Simulation summary

rhombohedral LaAlO3 (space group R-3c), Y on La's site / HSE06 hybrid DFT (remark: this charge state isn't settled) / nearest-neighbor Y-O distance (charge state +2) 2.31 Å / off-center distance of the Y dopant, charge state +2 0.33 Å / nearest-neighbor Y-O distance (charge state 0) 2.36 Å / off-center distance of the Y dopant, charge state 0 0.06 Å